Simulation summary

Crystal; Symmetry; Theory; ΔEf [eV atom⁻¹]
K2CoInH6; Fm-3m; r2SCAN; -0.1